Relaxed structures from a DFT study of interstitial C near the interface of nitrided SiO2 on 4H-SiC(11-20)

They can include metastable forms and reference structures, such as a clean host or a free molecule. Learned potentials proposed many of the starting structures, and made any amorphous part.

A periodic cell (C69H4N12O60Si107, charge -1, net moment 1 μB), relaxed in r2SCAN:
252
Lattice="10.6618 0 0 0 10.0772 0 0.2082 1.0451 27.3764" pbc="T T T"
C 2.746 2.163 0.529
Si 2.657 0.208 0.565
Si 0.971 2.912 0.62
Si 8.041 0.425 0.715
Si 4.622 5.315 0.739
Si 9.979 5.414 0.667
Si 6.238 7.837 0.664
Si 0.958 7.872 0.747
C 6.332 9.712 0.67
Si 6.295 2.878 0.763
N 0.904 4.673 0.832
N 4.654 7.07 0.786
N 1.027 9.637 0.819
N 7.882 2.175 0.887
N 6.245 4.63 0.866
N 10.036 7.166 0.861
C 0.066 2.157 2.113
C 8.965 4.694 2.106
C 7.244 7.194 2.101
Si 3.683 7.781 2.097
C 3.643 9.695 2.074
C 8.99 9.726 2.136
Si 0.101 0.268 2.151
Si 5.402 0.288 2.172
C 5.373 2.173 2.221
Si 3.61 2.785 2.175
Si 8.938 2.804 2.162
C 3.618 4.676 2.187
Si 1.854 5.301 2.187
Si 7.194 5.309 2.177
C 1.915 7.183 2.175
Si 9.016 7.823 2.154
C 4.555 7.203 3.608
Si 2.732 0.284 3.654
Si 8.099 0.271 3.722
C 2.71 2.163 3.682
C 8.09 2.175 3.734
Si 0.946 2.792 3.708
Si 6.294 2.797 3.748
C 0.974 4.68 3.741
C 6.311 4.691 3.733
Si 9.861 5.31 3.718
C 9.905 7.209 3.703
Si 1.012 7.82 3.726
Si 6.344 7.814 3.682
C 0.968 9.716 3.711
C 6.315 9.71 3.7
Si 4.52 5.303 3.756
Si 3.636 7.92 5.064
Si 5.421 0.266 5.245
C 7.316 7.19 5.173
Si 9.042 7.818 5.239
C 3.613 9.78 5.185
Si 0.096 0.259 5.267
C 5.405 2.15 5.262
C 0.082 2.153 5.259
Si 3.618 2.752 5.256
Si 8.97 2.787 5.277
C 3.636 4.63 5.286
C 8.966 4.669 5.258
Si 1.882 5.301 5.302
Si 7.183 5.3 5.278
C 1.897 7.205 5.276
C 8.988 9.711 5.259
C 4.816 7.487 6.293
Si 6.483 7.892 6.688
Si 8.105 0.283 6.808
C 2.729 2.111 6.813
C 8.086 2.16 6.815
Si 6.293 2.749 6.81
Si 0.962 2.763 6.816
C 6.285 4.621 6.802
C 0.956 4.655 6.823
Si 9.842 5.289 6.815
C 9.861 7.183 6.812
Si 0.984 7.793 6.843
C 0.959 9.684 6.824
C 6.347 9.76 6.789
Si 2.735 10.294 6.796
Si 4.45 5.104 6.954
C 4.277 6.769 7.363
C 5.377 2.104 8.346
Si 7.121 5.296 8.334
C 7.155 7.192 8.311
Si 5.394 10.283 8.336
C 10.718 2.134 8.359
Si 3.577 2.675 8.407
Si 8.941 2.773 8.366
C 8.923 4.661 8.356
Si 1.817 5.254 8.388
Si 8.945 7.796 8.354
C 3.603 9.633 8.362
C 8.952 9.689 8.36
Si 0.065 10.312 8.375
C 3.535 4.498 8.47
C 1.72 7.155 8.454
Si 3.483 7.735 8.573
C 8.03 2.128 9.905
Si 0.915 2.736 9.92
Si 6.246 2.752 9.881
C 0.9 4.623 9.927
C 6.249 4.646 9.893
Si 4.464 5.255 9.914
Si 9.789 5.265 9.912
C 9.771 7.158 9.926
Si 6.232 7.777 9.874
C 0.917 9.665 9.947
C 6.261 9.667 9.885
Si 2.701 10.27 9.932
Si 8.04 10.307 9.895
C 2.68 2.069 9.952
Si 0.871 7.779 9.956
C 4.457 7.155 10.06
C 5.359 2.131 11.425
Si 7.112 5.273 11.438
C 7.125 7.168 11.429
Si 8.905 7.785 11.446
Si 5.372 10.302 11.415
C 10.673 2.114 11.459
Si 3.563 2.741 11.473
Si 8.891 2.734 11.466
C 3.585 4.632 11.475
C 8.886 4.626 11.461
Si 1.8 5.248 11.453
C 1.801 7.157 11.47
C 3.583 9.672 11.495
C 8.907 9.679 11.455
Si 10.687 10.295 11.49
Si 3.587 7.778 11.551
C 7.986 2.11 13.049
Si 0.857 2.707 13.026
Si 6.218 2.755 12.982
C 0.894 4.609 13.004
C 6.229 4.644 13.028
Si 4.44 5.27 13.029
Si 9.807 5.267 12.969
C 9.842 7.155 12.981
Si 0.951 7.769 13.011
Si 6.273 7.778 12.993
C 6.259 9.675 12.967
Si 2.672 10.321 13.03
Si 8.035 10.283 13.018
C 2.631 2.126 13.066
C 4.512 7.15 13.104
C 0.916 9.66 13.101
N 10.538 1.991 14.344
N 5.193 2.126 14.267
N 1.966 7.092 14.293
N 7.284 7.123 14.295
N 3.453 4.606 14.354
Si 1.842 5.351 14.437
N 8.972 9.565 14.367
Si 5.312 10.44 14.38
Si 8.952 2.748 14.543
Si 3.61 2.854 14.485
Si 7.206 5.363 14.466
Si 3.543 7.808 14.539
Si 8.896 7.801 14.453
C 3.614 9.675 14.516
C 8.959 4.651 14.56
Si 10.561 10.316 14.571
H 3.112 10.05 15.418
O 6.309 10.099 15.6
H 8.371 2.255 15.813
O 6.428 4.915 15.816
O 0.876 5.128 15.757
O 9.599 7.092 15.771
Si 9.937 5.48 15.926
O 3.136 2.498 16.027
O 4.12 7.325 15.983
O 0.411 9.888 16.093
O 4.14 4.678 17.16
Si 5.724 5.041 17.24
Si 6.389 10.008 17.176
Si 3.327 3.311 17.428
O 9.504 5.032 17.426
Si 4.634 7.589 17.482
O 7.782 9.342 17.588
O 5.151 9.106 17.682
Si 0.523 9.961 17.717
O 6.408 1.404 17.792
O 5.839 6.553 17.788
O 0.388 1.431 18.145
O 1.891 3.576 18.093
O 6.4 3.993 18.262
O 1.952 9.414 18.25
O 4.213 2.496 18.529
O 3.448 7.329 18.549
O 10.082 9.134 18.589
Si 5.823 2.56 18.725
Si 0.944 2.654 19.022
Si 9.864 5.013 18.996
Si 8.525 9.275 19.012
O 0.418 6.05 19.309
Si 2.733 8.524 19.361
O 10.325 3.533 19.466
O 7.881 8.014 19.79
O 8.612 5.479 19.926
O 8.268 10.581 19.95
O 3.901 9.376 20.076
O 6.307 2.33 20.234
O 1.836 2.146 20.268
O 1.761 7.932 20.513
Si 0.649 6.793 20.735
Si 8.425 6.86 20.771
Si 7.211 1.204 20.966
O 9.89 7.402 21.234
Si 4.559 9.794 21.485
O 6.148 10.146 21.454
Si 2.367 1.846 21.749
O 3.766 1.059 21.888
O 1.045 5.71 21.879
O 7.456 6.634 22.032
O 8.064 1.963 22.119
O 1.185 0.989 22.458
O 4.314 8.573 22.514
O 2.653 3.194 22.604
O 9.704 4.108 22.621
O 7.021 4.225 22.933
Si 8.345 3.283 23.028
Si 0.197 5.151 23.147
Si 6.849 5.8 23.297
O 5.314 6.309 23.558
Si 4.958 7.89 23.828
O 10.185 6.359 23.945
O 6.411 8.547 24.022
Si 1.048 10.857 24.056
Si 2.342 3.409 24.181
O 1.224 4.557 24.234
O 10.161 10.737 24.424
O 1.942 9.601 24.489
O 8.614 2.809 24.558
O 7.704 5.994 24.665
O 1.677 2.073 24.8
O 8.917 8.274 24.973
O 7.59 10.544 24.96
O 3.637 3.762 25.058
Si 9.117 6.675 25.097
O 4.03 8.242 25.113
Si 7.467 8.955 25.149
Si 8.92 1.351 25.179
Si 2.877 9.198 25.749
Si 4.073 4.014 26.596
O 9.565 6.154 26.558
O 6.978 8.425 26.581
O 3.412 10.527 26.571
O 9.189 1.328 26.76
O 5.626 3.495 26.805
H 0.433 3.648 26.762
O 4.146 5.642 26.805
O 1.905 8.398 26.761
H 6.004 11.113 27.158

A periodic cell (C69H4N12O60Si107, charge -1, net moment 1 μB), relaxed in r2SCAN:
252
Lattice="10.6618 0 0 0 10.0772 0 0.2082 1.0451 27.3764" pbc="T T T"
C 2.746 2.163 0.529
Si 2.657 0.208 0.566
Si 0.971 2.912 0.62
Si 8.041 0.425 0.715
Si 4.622 5.314 0.739
Si 9.979 5.413 0.668
Si 6.238 7.837 0.664
Si 0.958 7.871 0.747
C 6.333 9.712 0.67
Si 6.295 2.878 0.764
N 0.904 4.673 0.832
N 4.654 7.07 0.786
N 1.027 9.637 0.819
N 7.882 2.175 0.887
N 6.245 4.63 0.866
N 10.036 7.166 0.861
C 0.066 2.157 2.113
C 8.965 4.694 2.106
C 7.244 7.194 2.101
Si 3.683 7.78 2.097
C 3.643 9.695 2.074
C 8.99 9.726 2.136
Si 0.101 0.268 2.152
Si 5.402 0.288 2.172
C 5.373 2.173 2.221
Si 3.61 2.785 2.175
Si 8.938 2.804 2.162
C 3.618 4.676 2.187
Si 1.854 5.301 2.188
Si 7.194 5.309 2.177
C 1.915 7.183 2.175
Si 9.017 7.823 2.154
C 4.555 7.203 3.608
Si 2.732 0.284 3.654
Si 8.099 0.271 3.722
C 2.71 2.163 3.682
C 8.09 2.175 3.734
Si 0.946 2.792 3.708
Si 6.294 2.796 3.748
C 0.974 4.68 3.741
C 6.311 4.691 3.733
Si 9.862 5.31 3.719
C 9.905 7.209 3.703
Si 1.012 7.82 3.726
Si 6.344 7.814 3.682
C 0.968 9.716 3.711
C 6.315 9.71 3.7
Si 4.52 5.303 3.756
Si 3.636 7.92 5.064
Si 5.421 0.266 5.245
C 7.317 7.19 5.173
Si 9.042 7.818 5.239
C 3.613 9.78 5.185
Si 0.097 0.259 5.267
C 5.406 2.15 5.262
C 0.082 2.153 5.259
Si 3.618 2.752 5.256
Si 8.97 2.787 5.277
C 3.636 4.63 5.286
C 8.966 4.669 5.258
Si 1.882 5.301 5.302
Si 7.183 5.3 5.278
C 1.898 7.205 5.276
C 8.988 9.711 5.259
C 4.816 7.486 6.293
Si 6.483 7.892 6.688
Si 8.105 0.283 6.808
C 2.729 2.111 6.813
C 8.086 2.16 6.815
Si 6.293 2.749 6.81
Si 0.962 2.763 6.816
C 6.285 4.621 6.802
C 0.956 4.655 6.823
Si 9.842 5.289 6.815
C 9.861 7.183 6.812
Si 0.984 7.793 6.843
C 0.959 9.684 6.824
C 6.347 9.76 6.789
Si 2.735 10.294 6.796
Si 4.45 5.104 6.954
C 4.277 6.769 7.363
C 5.377 2.104 8.346
Si 7.121 5.296 8.335
C 7.155 7.192 8.311
Si 5.394 10.283 8.336
C 10.718 2.133 8.359
Si 3.577 2.675 8.407
Si 8.941 2.773 8.366
C 8.923 4.661 8.357
Si 1.817 5.254 8.389
Si 8.945 7.795 8.355
C 3.603 9.633 8.362
C 8.953 9.688 8.36
Si 0.065 10.312 8.375
C 3.535 4.498 8.47
C 1.72 7.154 8.454
Si 3.483 7.734 8.573
C 8.03 2.128 9.905
Si 0.915 2.736 9.92
Si 6.246 2.751 9.881
C 0.9 4.623 9.927
C 6.249 4.646 9.893
Si 4.464 5.255 9.914
Si 9.789 5.264 9.913
C 9.771 7.158 9.926
Si 6.232 7.777 9.874
C 0.917 9.665 9.947
C 6.261 9.667 9.885
Si 2.701 10.27 9.932
Si 8.04 10.307 9.896
C 2.681 2.069 9.952
Si 0.871 7.778 9.956
C 4.457 7.155 10.06
C 5.359 2.131 11.425
Si 7.112 5.273 11.438
C 7.125 7.168 11.429
Si 8.905 7.785 11.446
Si 5.372 10.302 11.415
C 10.673 2.113 11.459
Si 3.563 2.741 11.473
Si 8.891 2.734 11.466
C 3.585 4.632 11.475
C 8.886 4.626 11.461
Si 1.8 5.248 11.453
C 1.801 7.157 11.47
C 3.584 9.672 11.495
C 8.907 9.679 11.455
Si 10.687 10.295 11.49
Si 3.587 7.778 11.551
C 7.986 2.11 13.049
Si 0.857 2.707 13.026
Si 6.218 2.755 12.982
C 0.894 4.609 13.004
C 6.229 4.644 13.028
Si 4.44 5.269 13.029
Si 9.807 5.267 12.969
C 9.842 7.155 12.981
Si 0.951 7.769 13.011
Si 6.273 7.778 12.993
C 6.259 9.675 12.967
Si 2.672 10.321 13.03
Si 8.036 10.283 13.018
C 2.631 2.126 13.066
C 4.512 7.15 13.104
C 0.916 9.66 13.101
N 10.538 1.99 14.344
N 5.193 2.126 14.267
N 1.966 7.092 14.293
N 7.284 7.123 14.295
N 3.453 4.605 14.354
Si 1.843 5.351 14.437
N 8.972 9.565 14.367
Si 5.312 10.44 14.38
Si 8.952 2.748 14.544
Si 3.611 2.854 14.485
Si 7.206 5.363 14.466
Si 3.543 7.808 14.539
Si 8.896 7.8 14.453
C 3.614 9.675 14.516
C 8.959 4.651 14.56
Si 10.561 10.316 14.571
H 3.112 10.049 15.418
O 6.309 10.098 15.6
H 8.371 2.255 15.813
O 6.428 4.915 15.816
O 0.876 5.128 15.757
O 9.6 7.092 15.771
Si 9.937 5.48 15.926
O 3.136 2.498 16.027
O 4.12 7.325 15.983
O 0.411 9.887 16.093
O 4.14 4.678 17.16
Si 5.724 5.041 17.24
Si 6.389 10.008 17.176
Si 3.327 3.311 17.429
O 9.504 5.032 17.426
Si 4.634 7.588 17.482
O 7.782 9.342 17.588
O 5.151 9.106 17.682
Si 0.523 9.961 17.717
O 6.408 1.404 17.791
O 5.84 6.553 17.789
O 0.388 1.431 18.145
O 1.891 3.576 18.093
O 6.4 3.993 18.262
O 1.952 9.414 18.25
O 4.214 2.496 18.529
O 3.448 7.329 18.549
O 10.082 9.134 18.589
Si 5.823 2.559 18.725
Si 0.944 2.654 19.023
Si 9.864 5.012 18.996
Si 8.525 9.275 19.012
O 0.418 6.05 19.309
Si 2.733 8.524 19.361
O 10.326 3.533 19.466
O 7.881 8.013 19.79
O 8.612 5.478 19.926
O 8.268 10.581 19.95
O 3.901 9.376 20.076
O 6.307 2.33 20.234
O 1.836 2.146 20.269
O 1.761 7.932 20.513
Si 0.649 6.792 20.735
Si 8.425 6.86 20.771
Si 7.211 1.204 20.966
O 9.891 7.402 21.234
Si 4.559 9.794 21.485
O 6.148 10.146 21.454
Si 2.367 1.846 21.749
O 3.766 1.059 21.888
O 1.045 5.71 21.879
O 7.456 6.633 22.032
O 8.064 1.963 22.119
O 1.185 0.989 22.458
O 4.314 8.572 22.514
O 2.653 3.194 22.604
O 9.704 4.108 22.621
O 7.021 4.225 22.933
Si 8.345 3.283 23.028
Si 0.197 5.151 23.147
Si 6.849 5.8 23.297
O 5.314 6.309 23.558
Si 4.958 7.89 23.828
O 10.185 6.359 23.946
O 6.411 8.547 24.022
Si 1.048 10.857 24.057
Si 2.342 3.409 24.181
O 1.224 4.557 24.234
O 10.162 10.737 24.424
O 1.942 9.601 24.489
O 8.614 2.809 24.559
O 7.705 5.994 24.665
O 1.678 2.073 24.8
O 8.917 8.274 24.973
O 7.59 10.544 24.96
O 3.637 3.762 25.058
Si 9.118 6.675 25.097
O 4.031 8.242 25.113
Si 7.467 8.955 25.149
Si 8.92 1.351 25.179
Si 2.877 9.198 25.749
Si 4.073 4.014 26.596
O 9.565 6.154 26.558
O 6.978 8.425 26.581
O 3.412 10.527 26.572
O 9.19 1.328 26.76
O 5.626 3.495 26.805
H 0.433 3.648 26.762
O 4.146 5.642 26.805
O 1.905 8.397 26.762
H 6.004 11.113 27.159

A periodic cell (C69H4N12O60Si107, charge -1, net moment 1 μB), relaxed in r2SCAN:
252
Lattice="10.6618 0 0 0 10.0772 0 0.2082 1.0451 27.3764" pbc="T T T"
C 2.687 2.103 0.536
Si 2.601 0.144 0.585
Si 0.903 2.844 0.588
Si 9.906 5.358 0.637
Si 7.981 0.37 0.714
N 0.834 4.613 0.742
Si 0.893 7.818 0.734
Si 6.162 7.793 0.697
C 6.267 9.664 0.686
Si 6.232 2.825 0.763
Si 4.554 5.259 0.754
N 0.969 9.581 0.817
N 7.817 2.12 0.875
N 6.176 4.578 0.862
N 4.59 7.012 0.879
N 9.967 7.109 0.859
Si 0.043 0.209 2.15
C 10.665 2.094 2.086
Si 8.875 2.749 2.146
C 8.888 4.639 2.072
Si 1.773 5.24 2.104
C 7.168 7.146 2.128
C 3.586 9.634 2.108
C 8.93 9.669 2.134
Si 5.342 0.239 2.189
C 5.31 2.122 2.223
Si 3.545 2.721 2.186
C 3.538 4.617 2.182
Si 7.12 5.259 2.17
C 1.837 7.122 2.16
Si 3.606 7.725 2.186
Si 8.945 7.769 2.158
C 0.889 4.601 3.599
Si 2.691 0.192 3.705
Si 8.043 0.223 3.718
C 2.666 2.094 3.713
C 8.024 2.122 3.716
Si 0.88 2.711 3.68
Si 6.234 2.747 3.744
C 6.216 4.64 3.719
Si 4.44 5.255 3.741
Si 9.774 5.252 3.673
C 4.481 7.156 3.744
C 9.796 7.157 3.717
Si 0.929 7.768 3.717
Si 6.258 7.779 3.715
C 0.914 9.652 3.707
C 6.255 9.671 3.713
Si 1.777 5.237 5.122
C 10.672 2.047 5.217
C 8.823 4.617 5.181
Si 7.092 5.269 5.245
C 1.831 7.131 5.202
Si 5.375 0.225 5.27
C 5.365 2.123 5.284
Si 3.576 2.736 5.275
Si 8.912 2.73 5.251
C 3.562 4.624 5.288
C 7.131 7.162 5.251
Si 3.584 7.778 5.281
Si 8.913 7.785 5.261
C 3.595 9.669 5.259
C 8.919 9.663 5.256
Si 0.055 10.235 5.286
C 0.701 4.458 6.414
Si 0.904 2.67 6.749
Si 9.716 5.259 6.706
C 2.713 2.129 6.83
C 8.05 2.133 6.82
Si 6.271 2.768 6.816
C 6.255 4.657 6.821
Si 4.463 5.29 6.844
C 9.757 7.15 6.78
C 4.482 7.187 6.843
Si 6.27 7.794 6.809
C 0.951 9.608 6.835
C 6.278 9.686 6.81
Si 2.699 10.286 6.824
Si 8.06 10.31 6.809
Si 0.989 7.432 6.901
C 1.172 5.503 7.244
C 8.969 4.648 8.342
Si 8.963 7.797 8.336
C 0.074 2.139 8.364
C 5.406 2.161 8.365
Si 3.617 2.772 8.379
Si 8.961 2.762 8.357
C 3.705 4.655 8.449
Si 7.185 5.289 8.355
C 7.178 7.183 8.354
Si 3.688 7.877 8.426
C 3.655 9.746 8.375
C 8.96 9.689 8.356
Si 0.089 10.296 8.356
Si 5.418 10.352 8.352
C 1.98 7.338 8.582
Si 2.05 5.455 8.722
C 2.741 2.161 9.938
C 8.079 2.15 9.918
Si 0.965 2.775 9.915
Si 6.304 2.781 9.898
C 6.345 4.667 9.931
Si 9.88 5.304 9.887
C 9.883 7.2 9.892
Si 6.336 7.823 9.905
C 6.313 9.713 9.89
Si 2.749 10.346 9.923
Si 8.092 10.334 9.9
C 0.986 4.657 10.027
Si 4.592 5.303 9.951
C 4.58 7.203 9.956
Si 0.996 7.879 9.984
C 0.962 9.747 9.967
C 5.415 2.173 11.437
C 7.228 7.208 11.441
Si 9.011 7.822 11.435
Si 5.43 10.347 11.419
C 10.735 2.167 11.472
Si 3.626 2.795 11.472
Si 8.956 2.776 11.467
C 3.665 4.688 11.483
C 8.977 4.669 11.458
Si 1.868 5.294 11.531
Si 7.212 5.311 11.456
C 1.882 7.205 11.501
Si 3.667 7.824 11.48
C 3.641 9.722 11.476
C 8.973 9.715 11.456
Si 10.742 10.355 11.5
Si 0.921 2.752 13.041
Si 6.285 2.797 12.989
C 6.309 4.687 13.039
Si 4.524 5.318 13.034
Si 9.885 5.309 12.979
C 9.927 7.197 12.986
Si 1.033 7.819 13.033
Si 6.357 7.823 12.991
C 6.324 9.718 12.965
Si 8.1 10.323 13.015
Si 2.736 10.364 13.022
C 2.698 2.173 13.062
C 8.052 2.152 13.053
C 0.97 4.651 13.062
C 4.592 7.2 13.053
C 0.98 9.709 13.109
N 5.26 2.17 14.275
N 2.049 7.139 14.315
N 7.354 7.165 14.301
N 10.602 2.031 14.356
N 3.534 4.655 14.359
N 9.034 9.605 14.365
Si 5.377 10.483 14.378
Si 9.017 2.79 14.55
Si 3.678 2.9 14.484
Si 1.92 5.402 14.478
Si 7.275 5.405 14.484
Si 8.966 7.842 14.454
Si 3.63 7.852 14.512
C 3.682 9.716 14.503
C 9.029 4.693 14.567
Si 10.621 10.356 14.576
H 3.175 10.078 15.408
O 6.366 10.131 15.599
H 8.43 2.298 15.817
O 6.492 4.961 15.834
O 0.949 5.19 15.799
O 9.666 7.135 15.775
Si 10.003 5.524 15.937
O 4.237 7.356 15.941
O 3.178 2.539 16.015
O 0.455 9.907 16.096
O 4.181 4.703 17.162
Si 6.43 10.037 17.175
Si 5.767 5.07 17.252
Si 3.363 3.337 17.427
O 9.537 5.064 17.423
Si 4.679 7.62 17.465
O 7.818 9.362 17.585
O 5.187 9.139 17.676
Si 0.543 9.985 17.721
O 6.452 1.433 17.789
O 5.87 6.579 17.812
O 0.396 1.458 18.127
O 1.926 3.589 18.096
O 6.432 4.015 18.274
O 1.97 9.449 18.266
O 4.246 2.512 18.521
O 3.457 7.359 18.493
O 10.106 9.156 18.597
Si 5.854 2.578 18.727
Si 0.963 2.669 19.013
Si 9.885 5.029 18.995
Si 8.547 9.285 19.015
O 0.437 6.064 19.314
Si 2.751 8.531 19.349
O 10.348 3.55 19.459
O 7.895 8.017 19.775
O 8.63 5.486 19.923
O 8.27 10.579 19.962
O 3.927 9.367 20.068
O 6.317 2.332 20.239
O 1.836 2.139 20.262
O 1.787 7.926 20.506
Si 0.658 6.806 20.741
Si 8.431 6.868 20.764
Si 7.209 1.2 20.976
O 9.895 7.42 21.229
Si 4.551 9.795 21.489
O 6.139 10.151 21.469
Si 2.34 1.832 21.75
O 3.743 1.053 21.886
O 1.027 5.721 21.893
O 7.443 6.633 22.01
O 8.063 1.953 22.129
O 1.152 0.969 22.446
O 4.281 8.575 22.512
O 2.605 3.18 22.611
O 9.684 4.107 22.641
O 6.998 4.216 22.904
Si 8.322 3.277 23.036
Si 10.832 5.162 23.157
Si 6.814 5.792 23.261
O 5.274 6.293 23.514
Si 4.907 7.867 23.821
O 10.145 6.374 23.942
O 6.357 8.522 24.036
Si 0.99 10.839 24.045
Si 2.287 3.394 24.186
O 1.195 4.566 24.245
O 10.1 10.716 24.403
O 1.89 9.589 24.484
O 8.565 2.791 24.568
O 7.655 5.983 24.635
O 1.602 2.062 24.792
O 8.85 8.262 25.011
O 7.524 10.523 24.972
O 3.585 3.718 25.066
Si 9.059 6.663 25.085
O 3.965 8.198 25.103
Si 8.863 1.323 25.177
Si 7.395 8.935 25.177
Si 2.813 9.157 25.743
O 9.479 6.106 26.536
Si 4.013 3.965 26.607
O 6.874 8.393 26.596
O 3.362 10.467 26.589
H 0.379 3.546 26.731
O 1.828 8.352 26.738
O 9.134 1.277 26.759
O 5.564 3.443 26.806
O 4.082 5.596 26.814
H 5.933 11.06 27.175
